DFT results

A two-dimensional (2D) nanosheet of GeBi<sub>2</sub>Te<sub>4</sub> (isotropic in-plane strain of +4%) was studied in DFT-PBEsol (remark: doubtful), where its work function φ equals 5.44 eV. GaZr<sub>3</sub>Hf<sub>2</sub> [P-6m2] was studied in DFT-PBEsol, where its V/N equals 21.2 Å³ per atom. Within DFT-PBE, 1T-PdTe<sub>2</sub> (remark: without LO-TO splitting) is found to have a maximum zone-center phonon frequency (no LO-TO splitting) of 175 1/cm. Sn<sub>3</sub>Ge [C2/c] ((001)-plane biaxial strain: -1.2%) was studied in MACE-MPA-0 (machine-learned potential), where its strain energy equals 1.516 meV per atom and its average of the two in-plane principal stresses (tension taken as positive) equals -0.788 GPa. Within LDA+SOC, D022 Al<sub>3</sub>V is found to have an average band velocity magnitude at E<sub>F</sub> of 2.102 10⁵ m/s. TiSnS3Se [P3m1] was studied in rev-vdW-DF2, where its crystallographic density D<sub>x</sub> equals 4.493 g/cm^3, its mean nearest-neighbour (NN) spacing equals 2.564 Å, its lattice parameter a equals 3.526 Å, its lattice parameter c equals 23.46 Å and its mean distance d<sub>avg</sub> of the 6 nearest atoms from the Sn site equals 2.641 Å. Pb<sub>2</sub>LiO<sub>6</sub>I [Fm-3m] was studied in TPSS (remark: doubtful), where its hole conductivity effective mass (directional harmonic mean) equals 1.732 m_e. Within DFT-HSE06, AlAsO<sub>4</sub> [P3<sub>2</sub>21] is found to have a computed band gap of 5.67 eV. Within DFT-r2SCAN, LaH<sub>2</sub> [Fm-3m] (fixed LuH<sub>2</sub> cell) is found to have a mean nearest-neighbour (NN) spacing of 2.167 Å and a mean distance d<sub>avg</sub> of the 8 nearest atoms from the La site of 2.167 Å. CuAsTe2 [R3m] (at 4 GPa) was studied in CHGNet 0.3.0 (machine-learned potential), where its V/N equals 23.2 Å³ per atom. TiBiO<sub>3</sub> [R3m] was studied in DFT-PBEsol, where its V/N equals 12.3 Å³ per atom. Within GW (G₀W₀@PBE), rock-salt NaCl [Fm-3m] is found to have a computed E<sub>g</sub> (direct) of 7.956 eV. Experiment gives it a band gap of 8.77 eV (direct). GaCuBaP<sub>2</sub> [I-4m2] was studied in PBE+D4 (remark: doubtful), where its DOS near E<sub>F</sub> (about ±0.2 eV) equals 0.104 states/eV per atom. LiAuTaCl6 [R3] was studied in MS2 (remark: doubtful: it includes the strain energy of another functional's geometry), where its formation energy equals -1.08 eV per atom. Within MACE-MPA-0 (machine-learned potential), VMg<sub>7</sub> [Fm-3m] (remark: not the ground state) is found to have a bulk elastic modulus of 41 GPa. NiPdGeSi [Pmc2<sub>1</sub>] (ε_[100] = -2.4%, uniaxial) was studied in PET-OMat-S (machine-learned potential), where its strain energy equals 1.711 meV per atom and its longitudinal stress in uniaxial tension (+) or compression (−) equals -1.429 GPa.